Computed values

Crystal; Symmetry; Case; Method; Remark; Result
Ru(0001) (clean surface); -; "reaction [C4H9N]H* + Hf(NMe2)4 → [C4H9N]Hf(NMe2)3* + HNMe2 (Hf(NMe2)4 = tetrakis(dimethylamido)hafnium) at a full inhibitor layer of butylamine (bound by BuNH2 → C4H10N* + ½ H2; 2.5 per nm²), supercell area of 1.57 nm²"; optB88-vdW//r2SCAN+rVV10; "not checked against measurements; an unconfirmed saddle"; "ΔE‡ relative to the separated reactants -0.08 eV; ΔE‡ (from the adsorbed state) 1.14 eV"
amorphous Al2O3 with a surface OH density of 7.2 nm⁻²; -; "Ta atom (in C10H31N5Ta; bonded to 5 N, and to O of the surface) of reacted Ta(NMe2)5 (turned into C10H31N5Ta (with H from the slab, on O)), at a coverage of 0.45/nm²"; r2SCAN on r2SCAN+rVV10 geometries; "one small patch, and a learned potential made the glass; the surface is metastable, as it has a lower form; other products may be lower"; "Bader charge on Ta in the ground state 2.65 e; atoms-in-molecules (AIM) charge on Ta with the core vacancy present and its charge counted 2.35 e; increase in the adsorbate's Bader electron population with the core hole (an overestimate of the charge transfer) 0.13"
gaseous GaEtCl; -; name: chloro(ethyl)gallium; ωB97M-V//ωB97X-D3(BJ); -; "E(cation//cation) − E(cation//neutral) -1.05 eV; E(anion, optimized) − E(anion, neutral geometry) -0.49 eV"
interstitial N at the coincidence interface of Si-terminated CoSi2(111) with N-terminated wurtzite AlN(000-1); -; area per solute 1.10 nm², supercell with 9:13 surface cells, rotation angle 13.9°, in-plane strains in AlN of 0.7% and 0.7%; r2SCAN meta-GGA; "this method missed its lab check; an idealized interface, with no sites tried inside the AlN; the conductor would break within itself first; includes a transfer of charge that parted faces wouldn't have"; "solute-induced change in the work of separation per solute atom in the Rice-Wang model, solute on the AlN side after fracture (negative = embrittling) 0.60 eV; change in ideal work of separation per unit area on solute segregation, solute remaining on the AlN surface 0.09 J m-2"
Si(111), with one OH on each top Si atom; -; recoil ejection of H from the surface, primary knock-on atom H, 0.01 Å deeper than the outermost atom, 1 H–O bond to the slab, directed along the normal toward vacuum, 1.15 nm² cell, 0 K; RPBE on r2SCAN geometries; the same calculation in r2SCAN missed its lab check on differences between elements' cohesive energies; energy required to fully detach neutral H without re-optimisation of any atomic positions 4.12 eV
TiN(111) covered by a complete O layer continuing the N sublattice, with H on one third of the O atoms; -; "reaction O-H* + MoCl5 → O-MoCl4* + HCl at a full inhibitor layer of trimethoxy(propyl)silane (bound by Si(nPr)(OMe)3 + H* → SiC5H13O2* + CH4O; 1.8 per nm²), less one molecule per cell,, supercell area of 1.62 nm²"; r2SCAN+rVV10; -; "Bader partial charge on the reacting H atom in the transition-state structure 0.41 e; Bader partial charge on the reacting Mo atom in the transition-state structure 1.74 e; Bader partial charge on the reacting Cl atom in the transition-state structure -0.37 e"
SiHCl3/RhSi(011) (MnP-type, Si-terminated, axes b < a < c); -; -; detailed balance with unit sticking on optB88-vdW//rev-vdW-DF2; the same calculation in rev-vdW-DF2 missed its lab check on binding energies; "log10 of the rate constant for desorption in s⁻¹ at 200 °C 10.2; log10 of the rate constant for desorption in s⁻¹ at 300 °C 11.1; log10 of the rate constant for desorption in s⁻¹ at 400 °C 11.7"
4H-SiC; P63mc; Er on C's site, 4H polytype, quasi-cubic (k) C site, charge +2, 1 unpaired electron, Er relaxed off the site; GGA-PBEsol; from a small supercell, whose images affect the defect strongly; "interatomic distance between Er and the closest of the silicon atoms neighboring it or its unrelaxed position 2.35 Å; Er–Si bond-stretching force constant (closest Si atom among the neighbours of Er and of its original site) 15.4 eV/Å²; d(Er–Si) for the 2nd closest Si neighboring Er or its starting site 2.36 Å; Er–Si bond-stretching force constant k (2nd closest Si among the neighbours of Er and of its original site) 17.7 eV/Å²; Er–C distance for the 2 nearest C atoms among the neighbors of Er and of its initial site 2.44 Å; Er–C bond-stretching force constant k (2 closest C among the neighbours of Er and of its original site) 5.0 eV/Å²"